Computed values

a-InGaZnO4 (cooling rate 270 K/ps), O atom (bonded to 2 In and 1 Ga at 1.92 to 2.12 Å), quenched structure 8, no defects by LAK on r²SCAN geometries (remark: such values missed their lab check; a learned potential made the glass) => ¹⁷O NMR quadrupolar coupling parameter C_Q 5.11 MHz